First-principles data

Task: estimate the DFT-PBEsol result for β-Mg₃As₂ [P3̄m1] (biaxially strained by +2% in the (101̄0) plane).
Answer: m_e* 0.25 m₀

Task: estimate the DFT-PBE result for GeSi6C7 [I-4m2] (remark: doubtful).
Answer: m_e* 0.33 m₀

Q: What does DFT-r2SCAN give for ZrTiSr₂O₆ [P4/mmm] (keeping the Ca₂TiZrO₆ lattice)?
A: The m_e* is 0.62 m₀.

Task: estimate the DFT-PBEsol result for RbH8InN4 [P4/n].
Answer: m_e* 0.41 m₀